DFT results

Within a photovoltaic cell's simulation (drift-diffusion, with G0W0's gap and AMSET on r²SCAN's bands), ScGeSe3 (space group R-3) (light: lamp, lifetime: 1, gap: G0W0, bands: semilocal) is found to have a power conversion efficiency under lamp illumination of 4.3 %, a Voc (lamp illumination) of 1.13 V, an Isc per watt of incident lamp light of 47 mA/W and a PV cell fill factor in lamplight of 82 %.
Within a photovoltaic cell's simulation (drift-diffusion, with HSE06's gap and AMSET on r²SCAN's bands), Be2 Te3 Zn1 (space group Cc) is found to have a power conversion efficiency under lamp illumination of 0.182 %, a PV cell fill factor in lamplight of 75 %, an Isc per watt of incident lamp light of 2 mA/W and a Voc (lamp illumination) of 1.20 V.
InGaSeS2 (space group Cmc21) was studied in a photovoltaic cell's simulation (drift-diffusion, with HSE06's gap and AMSET on r²SCAN's bands), where its power conversion efficiency under lamp illumination equals 3.26 %, its PV cell fill factor in lamplight equals 82 %, its Isc per watt of incident lamp light equals 29 mA/W and its Voc (lamp illumination) equals 1.36 V.
Within a photovoltaic cell's simulation (drift-diffusion, with HSE06's gap and AMSET on r²SCAN's bands), Cd2 S3 Zn1 (space group Cmc2_1) (light: lamp, lifetime: 1, gap: HSE06, bands: semilocal) is found to have a power conversion efficiency under lamp illumination of 5.3 %, a Voc (lamp illumination) of 1.46 V, an Isc per watt of incident lamp light of 44 mA/W and a PV cell fill factor in lamplight of 84 %.
Ag4 O4 S1 Te1 (space group P2_13) was studied in a photovoltaic cell's simulation (drift-diffusion, with HSE06's gap and AMSET on r²SCAN's bands), where its power conversion efficiency under lamp illumination equals 16.2 %, its PV cell fill factor in lamplight equals 72 %, its Isc per watt of incident lamp light equals 297 mA/W and its Voc (lamp illumination) equals 0.76 V.
Cd2 Mg2 Se1 Te3 (space group Cm) (light: lamp, lifetime: 1, gap: G0W0, bands: semilocal) was studied in a photovoltaic cell's simulation (drift-diffusion, with G0W0's gap and AMSET on r²SCAN's bands), where its power conversion efficiency under lamp illumination equals 8.7 %, its Voc (lamp illumination) equals 1.32 V, its Isc per watt of incident lamp light equals 80 mA/W and its PV cell fill factor in lamplight equals 82 %.
Within a photovoltaic cell's simulation (drift-diffusion, with HSE06's gap and AMSET on r²SCAN's bands), BeGeP2 (space group I-42d) is found to have a power conversion efficiency under lamp illumination of 1.14 %, a PV cell fill factor in lamplight of 67 %, an Isc per watt of incident lamp light of 38 mA/W and a Voc (lamp illumination) of 0.45 V.